Formula  Space group  Theory  Lowest optical phonon frequency at Γ (imaginary shown as negative) [cm^-1]
MoCu  P4/mmm  PET-OMAD-S (machine-learned potential)  154.2